Computed values

crystal  theory  log10 of the nonradiative SRH lifetime [s]
mercury in a 400 nm film of Ga$_{21}$In$_{15}$N$_{36}$ with a doping density of 2×10^17 cm^-3  HSE06 multiphonon and radiative capture in SRH statistics  -5.71